Calculated properties

clean (110) surface of tungsten, (cyclopentadienyl)tris(dimethylamido)hafnium adsorbed on a full inhibitor layer of 1,2,4-triazole (bound by triazole → C2H3N3*; 2.7 per nm²), lateral cell area: 1.48 nm²
functional: optB88-vdW//r²SCAN+rVV10
remark: not checked against measurements
adsorption energy of the intact molecule, negative when bound: -1.37 eV

model SiOCH: methylated a-SiO2, 2.8 Si-CH3 nm⁻², 1.4 OH nm⁻², MoCl5 adsorbed on a full inhibitor layer of bis(dimethylamino)dimethylsilane (bound by SiMe2(NMe2)2 + H* → SiC4H12N* + C2H7N; 0.7 per nm²), lateral cell area: 1.45 nm²
functional: rev-vdW-DF2//r²SCAN+rVV10
remark: not checked against measurements; one patch of a glass that a learned potential made; the adsorbed precursor is ionized, so this holds only at about one per cell; the slab may have a lower form
adsorption energy of the intact molecule, negative when bound: -0.75 eV

amorphous Si3N4 with 4.3 NH2 and 4.3 NH per nm², dimethylbis(methylcyclopentadienyl)hafnium adsorbed on a full inhibitor layer of acetic acid (bound by AcOH + NH2* → C2H3O2* + NH3; 4.3 per nm²), 1.16 nm² cell
functional: ωB97M-V//r²SCAN+rVV10
remark: not checked against measurements; one patch of a glass that a learned potential made; the slab has a lower form
adsorption energy of the intact molecule, negative when bound: -1.07 eV

amorphous HfO2 film surface with an areal OH density of 6.7/nm², dimethylbis(methylcyclopentadienyl)hafnium adsorbed on a full inhibitor layer of acetic acid (bound by AcOH + OH* → C2H3O2* + H2O; 6.7 per nm²), less one molecule per cell,, lateral cell area: 1.19 nm²
functional: optB88-vdW//r²SCAN+rVV10
remark: not checked against measurements; one patch of a glass that a learned potential made
adsorption energy of the intact molecule, negative when bound: -1.04 eV

pristine TiN(100), tricarbonyl(trimethylenemethane)ruthenium adsorbed on a full inhibitor layer of 3-hexyne (bound by hexyne → C6H9* + ½ H2; 2.8 per nm²), less one molecule per cell,, lateral cell area: 1.78 nm²
functional: optB88-vdW//r²SCAN+rVV10
remark: not checked against measurements; its electronic state is in doubt
adsorption energy of the intact molecule, negative when bound: -0.98 eV

clean (0001) surface of ruthenium, HfCl4 adsorbed on a full inhibitor layer of methanesulfonic acid (bound by MeSO3H → CH3SO3* + ½ H2; 5.7 per nm²), less one molecule per cell,, lateral cell area: 1.57 nm²
functional: r²SCAN+rVV10
remark: not checked against measurements; a better pose may have been missed; the inhibitors move aside, over an unknown barrier
adsorption energy of the intact molecule, negative when bound: -1.42 eV

amorphous Ta2O5 film surface with an areal OH density of 4.7/nm², MoCl5 adsorbed on a full inhibitor layer of acetic acid (bound by AcOH + OH* → C2H3O2* + H2O; 3.9 per nm²), less one molecule per cell,, lateral cell area: 1.27 nm²
functional: HSE06-D3(BJ)//r²SCAN+rVV10
remark: not checked against measurements; one patch of a glass that a learned potential made; the slab has a lower form
adsorption energy of the intact molecule, negative when bound: -1.81 eV

clean (110) surface of molybdenum, Mo(CO)6 adsorbed on a full inhibitor layer of trimethoxy(phenyl)silane (bound by SiPh(OMe)3 → SiC9H13O3* + ½ H2; 1.3 per nm²), lateral cell area: 1.54 nm²
functional: rev-vdW-DF2//r²SCAN+rVV10
remark: not checked against measurements
adsorption energy of the intact molecule, negative when bound: -0.61 eV

H/Si0.5Ge0.5(100)-(2×1) (two H per dimer, one on each atom), aniline adsorbed, lateral cell area: 1.22 nm²
functional: rev-vdW-DF2//r²SCAN+rVV10
remark: not checked against measurements; one random arrangement of the alloy
adsorption energy of the intact molecule, negative when bound: -0.39 eV

clean (111) surface of copper, tetrakis(dimethylamido)hafnium adsorbed on a full inhibitor layer of ethanol (bound by EtOH → C2H5O* + ½ H2; 4.7 per nm²), lateral cell area: 1.48 nm²
functional: optB88-vdW//r²SCAN+rVV10
remark: not checked against measurements
adsorption energy of the intact molecule, negative when bound: -0.82 eV

amorphous Al2O3 with 7.2 OH per nm², HfCl4 adsorbed, 1.11 nm² cell
functional: ωB97M-V//r²SCAN+rVV10
remark: not checked against measurements; includes a surface proton's move; one patch of a glass that a learned potential made; the slab has a lower form
adsorption energy of the intact molecule, negative when bound: -2.84 eV

hydroxylated monoclinic ZrO2(-111), with 4.5 bridging OH per nm², carrying the product of O-H* + RuO4 → O-RuO3(OH)*, H2 adsorbed, lateral cell area: 1.33 nm²
functional: rev-vdW-DF2//r²SCAN+rVV10
remark: not checked against measurements
adsorption energy of the intact molecule, negative when bound: -0.07 eV

amorphous WO3 with 4.1 OH per nm² (a model of tungsten's native oxide), MoOCl4 adsorbed, 1.46 nm² cell
functional: r²SCAN+rVV10
remark: not checked against measurements; one patch of a glass that a learned potential made
adsorption energy of the intact molecule, negative when bound: -0.98 eV